According to harmonic transition-state theory on r²SCAN+rVV10//rev-vdW-DF2, SiFI_ad → SiF_ad + I_ad on RhSi(011) (MnP-type, Si-terminated, axes b < a < c) (remark: the same calculation in rev-vdW-DF2 missed its lab check on barriers) has a log10 k_fwd (s⁻¹) at 200 °C of 8.7, a log10 k_fwd (s⁻¹) at 300 °C of 9.4, a log10 k_fwd (s⁻¹) at 400 °C of 9.9 and a 300 °C reverse rate constant per site at unit coverages, log10(k/s⁻¹) of 10.3.
At the harmonic transition-state theory on optB88-vdW//rev-vdW-DF2 level, the surface reaction SiH4_ads + F_ads → SiH3_ads + HF_ads on Si-terminated tetragonal WSi2(112) (remark: the same calculation in rev-vdW-DF2 missed its lab check on barriers) shows a log10 of the forward rate constant in s⁻¹ at 200 °C, per site at unit coverages of -9.9, a log10 of the forward rate constant in s⁻¹ at 300 °C, per site at unit coverages of -6.2, a log10 of the forward rate constant in s⁻¹ at 400 °C, per site at unit coverages of -3.6 and a 300 °C reverse rate constant per site at unit coverages, log10(k/s⁻¹) of 2.8.
At the harmonic transition-state theory on rev-vdW-DF2 level, the reaction Al(N(CH3)2)3* + Ni(tmeda)Cl2* → Al(N(CH3)2)3Cl* + Ni(tmeda)Cl* on Al/Ni-terminated NiAl(110) (tmeda: tetramethylethylenediamine) (remark: this method missed its lab check on barriers; only an estimate, as no saddle converged) shows a log10 of the forward rate constant in s⁻¹ at 200 °C, per site at unit coverages of 7.6, a log10 of the forward rate constant in s⁻¹ at 300 °C, per site at unit coverages of 8.4, a log10 of the forward rate constant in s⁻¹ at 400 °C, per site at unit coverages of 8.9 and a 300 °C reverse rate constant per site at unit coverages, log10(k/s⁻¹) of 3.6.
According to harmonic transition-state theory on r²SCAN+rVV10//rev-vdW-DF2, N2_ad → 2 N_ad on Rh(111) with a preadsorbed Cl layer of 7.0 atoms nm⁻² (surface cell area 1.01 nm²) (remark: the same calculation in rev-vdW-DF2 missed its lab check on clean surfaces' barriers; the layer rearranges into a higher form than its reference, and a lower one may exist; the slab's lower magnetic state isn't used) has a log10 k_fwd (s⁻¹) at 200 °C of -25.6, a log10 k_fwd (s⁻¹) at 300 °C of -19.6, a log10 k_fwd (s⁻¹) at 400 °C of -15.3, a 300 °C reverse rate constant per site at unit coverages, log10(k/s⁻¹) of -6.9 and a log10 of the reactive uptake coefficient at 300 °C, excluding site blocking by the layer of -31.8.